Computed values

O vacancy with 2 H atoms added near the interface between amorphous Al2O3 and β-Ga2O3(-201), 3.3 Å into the β-Ga2O3 from interface 1
functional: TASK
remark: one site in one model; includes a wider rearrangement of the stack; its depth differs with its charge; the same calculation in HSE06 missed its lab check
(+2/0) defect level above E_V of β-Ga2O3: 3.40 eV